{"compound": "GeO4Ti", "space_group": "#65", "method": "r²SCANh", "theoretical band gap [eV]": 2.6}
{"compound": "AgRhS2", "space_group": "#11", "method": "HSE06", "theoretical band gap [eV]": 1.6}
{"compound": "N3ScW", "space_group": "#15", "method": "r2SCAN", "theoretical band gap [eV]": 2.2}
{"compound": "MgSe2Zn", "space_group": "#115", "method": "an optimally tuned hybrid with spin-orbit coupling", "theoretical band gap [eV]": 3.6}
{"compound": "CdHgTe2", "space_group": "#12", "method": "HSE06", "theoretical band gap [eV]": 0.4}
{"compound": "MgCd2ZnSe4", "space_group": "I-42m", "method": "DD-r²SCANH with spin-orbit coupling", "theoretical band gap [eV]": 2.6}
{"compound": "Mg18MnO27Zn8", "space_group": "#166", "method": "r2SCAN", "theoretical band gap [eV]": 1.9}
{"compound": "As32Be16BiGe15", "space_group": "#81", "method": "r²SCANh", "theoretical band gap [eV]": 0.0}